Simulation summary

RbScCuN2 (P-4m2) was studied in PBE+D2, where its calculated band gap equals 0.00 eV.

An atomically thin sheet of TiSeTe was studied in HSE06, where its calculated band gap equals 0.00 eV.